Simulation summary

InGaZnO4 (amorphous, low density, 5.24 g/cm³), Ga atom (neighbours O at 1.83, 1.85 and 1.90 Å; H at 1.60 Å; nearest metal Zn at 3.13 Å; 1.6 Å from the defect) at an O vacancy holding one H (charge +1; as H on metal; the missing O was bonded to 2 In, 1 Ga and 1 Zn; nearest metals Ga at 1.8 Å, Zn at 2.0 Å, In at 2.5 Å, In at 3.1 Å and In at 3.7 Å) by r2SCAN (remark: such values missed their lab check; a learned potential made the glass) => ⁷¹Ga NMR quadrupolar coupling parameter C_Q -19.1 MHz, EFG asymmetry parameter η 0.80